Formula & Symmetry & Case & Theory & Remark & Result & experimental value \\
\hline
rhombohedral In$_{6}$WO$_{12}$ & R$\bar{3}$, No. 148 & $\mathrm{H_{i}}$ & a hydrogen-like model (on r2SCAN's band mass) & - & depth of the hydrogen interstitial donor level below the conduction band edge 0.00 eV; ionisation energy of the defect's deepest level with respect to the closer band edge 0.00 eV & - \\
tetragonal BiTh$_{2}$N$_{2}$ & I4/mmm, No. 139 & (101)-oriented surface & r2SCAN+rVV10 & - & surface energy 1.14 J/m^2 & - \\
CeB2C & R-3m & - & r2SCAN+rVV10 & - & magnetic moment per atom 0.00 μ_B/atom & - \\
InP: InP with 1 Be, 1 Mg and 2 H added, and 2 In removed, structure c8900f & - & - & PBEsol & - & energy referenced to the starting point -0.42 eV & - \\
monoclinic BaCdI$_{4}$ & C2/c, No. 15 & - & HSE06+D3 & - & mean atomic volume 39.5 Å³/atom & - \\
Na3Ce2Th & P-3m1 & - & DFT (r2SCAN) & the magnetic order is undecided & largest site-resolved magnetic moment 1.16 μ_B; μ_0M_s 0.16 T; magnitude of the spin polarization at the Fermi level 24 %; energy change from FM to the most stable non-FM ordering 0.0 meV per magnetic atom & - \\
silicon (111) surface strained by +1.5% with CH$_{3}$ groups on two thirds of its sites and iodine on the rest & - & - & DFT (PBEsol) & counted from the hydrogen-terminated face & additional surface stress -0.386 N/m & - \\
tetragonal Ru$_{2}$CuAl$_{3}$ & P4/mmm, No. 123 & (001)-oriented surface & DFT (r2SCAN) & on the Cu side of (001), nearest to Cu & dissociative adsorption barrier of gas-phase H$_{2}$ (r2SCAN) 0.13 eV; dissociation barrier of adsorbed H$_{2}$ (r2SCAN) 0.30 eV; r2SCAN TS energy for H$_{2}$ dissociation relative to the gas-phase molecule and clean surface 0.13 eV; H$_{2}$ dissociated-state energy with the fragments next to each other (r2SCAN meta-GGA) -0.97 eV & - \\
rhombohedral TiV$_{2}$Ru$_{5}$Ge$_{2}$ & R3m, No. 160 & (11$\bar{2}$0)-oriented surface & RPBE & on (11−20), nearest to Ru & DFT-RPBE N$_{2}$ dissociation barrier starting from the gas-phase molecule 0.18 eV & - \\
La2PdO2Se2 & Immm & - & optB86b-vdW & - & ΔH$_{f}$ -2.39 eV/atom & - \\
rhombohedral Ti$_{2}$B$_{2}$C & R$\bar{3}$m, No. 166 & (01$\bar{1}$5)-oriented surface & PET-MAD, on a structure that it relaxed and DFT didn't & - & MLIP adsorption energy E$_{ads}$ of Cl at the MLIP-relaxed geometry -2.08 eV; energy of adsorption of OH from a machine-learning force field (MLFF) at the MLFF-relaxed geometry -1.82 eV; ΔE$_{ads}$(Cl) − ΔE$_{ads}$(OH) (MLIP energies, MLIP-relaxed geometry) -0.25 eV & - \\
rhombohedral RbNaGe$_{2}$O$_{3}$ & R32, No. 155 & - & DFT (r2SCAN) & - & ρ 3.80 g cm⁻³; cohesive energy per atom 4.15 eV/atom & - \\
hexagonal AsSeI & P6$_{3}$mc, No. 186 & - & vdW-DF3-opt2 & - & ρ 5.43 g cm⁻³; energy relative to competing phases 20 meV atom⁻¹ & - \\
tetragonal V$_{9}$Pt & P4/mmm, No. 123 & (001)-oriented surface & DFT (PBE) & - & surface energy 2.17 J/m^2 & - \\
trigonal CaLa$_{2}$H$_{8}$ & P$\bar{3}$m1, No. 164 & - & DFT (r2SCAN) & - & magnetic moment per atom 0.00 μ_B/atom & - \\
trigonal Mg$_{2}$Zn$_{5}$Ge$_{4}$TeO$_{18}$ & P3, No. 143 & - & DFT (PBEsol) & - & magnetic moment per atom 0.00 μ_B/atom & - \\
orthorhombic NaBa$_{2}$VO$_{5}$ & Pnma, No. 62 & - & DFT (r2SCAN) & - & magnetic moment per atom 0.00 μ_B/atom & - \\
rhombohedral Ba$_{3}$Dy$_{4}$O$_{9}$ & R3, No. 146 & - & DFT (r2SCAN) & 4f moments left out & magnetic moment per atom 0.00 μ_B/atom & - \\
3C-AlGa$_{3}$N$_{4}$ (thickness 10 µm, doping 1e16 cm⁻³) & - & - & DFT (PBEsol) & - & energy above the parent binary compounds 11.9 meV atom⁻¹ & - \\
trigonal HfZrO$_{2}$ & P31m, No. 157 & - & DFT (r2SCAN) & - & ΔH$_{f}$ -2.85 eV/atom & - \\
cubic RhBe & Pm$\bar{3}$m, No. 221 & (110)-oriented surface & DFT (PBE) & - & WF 4.90 eV & - \\
CuAu-ordered CuInTe$_{2}$ & - & - & hybrid DFT (HSE06) & - & calculated energy gap 0.87 eV & CuInTe2 (chalcopyrite, I-42d): band gap 0.97 eV (single crystal, 1.1e+17 carriers per cm³, 300 K, n-type, annealed in In, optical absorption) \\
zinc-doped GaAs with a dopant concentration of 10^19.7 cm⁻³, grown at 1000 °C and anion share 0.6 & - & - & HSE (33% exact exchange) defect energies in mass action & - & log10 of the p-type carrier density in 1/cm³ 19.70; thermodynamic supersaturation -0.326 eV & - \\
cubic CuTcO$_{4}$ & P$\bar{4}$3m, No. 215 & - & r2SCAN+rVV10 & - & calculated direct gap E$_{g}$^dir 1.66 eV & - \\